Calculated properties

Calculations on a W atom occupying an In lattice site (W_In) in bixbyite indium oxide (24d Wyckoff site with 6 oxygen neighbors, average site–O distance 2.19 Å) with HSE06 (remark: a lower state may be missing) yield a FWHM at 300 K of the luminescence from hole capture by a centre of charge +2 of 0.67 eV.
With harmonic transition-state theory on optB88-vdW//rev-vdW-DF2, we obtain for the elementary step CCHCHCHCHC* + O* → CCHCHCCHC* + OH* on Rh(111) (remark: the same calculation in rev-vdW-DF2 missed its lab check on barriers) a log10 of the forward reaction rate per site in s⁻¹ at unit coverages and 200 °C of 0.6, a log10 of the forward reaction rate per site in s⁻¹ at unit coverages and 300 °C of 2.9, a log10 of the forward reaction rate per site in s⁻¹ at unit coverages and 400 °C of 4.5 and a log10 of the reverse rate constant in s⁻¹ at 300 °C, per site at unit coverages of 6.5.
With rev-vdW-DF2, we obtain for the band of the bend of SiH bonded to three Si (2 modes per cell) at the reacting site after the step GeH4(g) → GeH3* + H* (at two neighbouring top atoms (bare Si and bare Si)) on Si(111) covered with hydrogen except at the reacting site (computational cell 1.2 nm² in area) (remark: not checked against measurements; the product may have lower forms) an infrared intensity I_⊥ (per cell, field perpendicular to the surface plane) of 0.1 km/mol.
Calculations on one NO molecule in SiCO glass without hydrogen (carbon content 9 at.%, represented by Si42C10O64) (one amorphous cell, at its Si9O9 ring bottleneck, nearest atom 2.42 Å from the center in the gas-free matrix, minimum penetrant–matrix distance N–O 2.52 Å) with r²SCAN+rVV10 (remark: not checked against measurements; the glass is a bond-switching model; the search can miss sites where the gas takes an electron or reacts) yield a permeation energy barrier ΔE_perm (top of the easiest pathway through the glass, with the free gas as zero) of 0.08 eV, an E_TS − E_min for diffusion (TS: highest point of the easiest path through the glass, min: lowest-energy site) of 0.43 eV and a zero-point energy (ZPE) correction to the energy barrier for permeation of 0.04 eV.